DFT results

We ran r2SCAN+rVV10 on Cd1 La1 Rb1 Te3 (Cmcm) and found that its enthalpy of formation is -1.3 eV atom⁻¹.

When Er1 Pm3 (0001) (P6₃/mmc) is calculated with DFT-PBEsol, the surface formation energy is 1.0 J m-2.

We ran DFT-HSE06 on Ba3 Hf2 O7 (I4/mmm) and found that its calculated bandgap energy is 5.2 eV.

When Mg1 Pd1 Te1 (F4̄3m) is calculated with DFT-r2SCAN, the density is 6.67 g/cm^3, the decomposition energy (negative if stable) is 38 meV/atom, the cohesion energy is 3.44 eV atom⁻¹ and the density of states at the Fermi level is 0.03 per eV per atom.

We ran r2SCAN+rVV10 on Ge1 In2 Te6 (C2/c) and found that its calculated bandgap energy is 0.9 eV.

When MgZr5In3 (P63/mcm) is calculated with linear response in r2SCAN, the electron-phonon coupling constant λ is 0.51.

When Ca1 Gd1 Pt4 (F4̄3m) is calculated with Meep, on r2SCAN, the dense-line contrast of the mask is 96.6 % and the mask's best-focus shift between two pitches is 6.7 nm.

When Fe11Co5 (Pm-3m) is calculated with DFT-r2SCAN, the net magnetic moment μ is 2.4 μB per atom.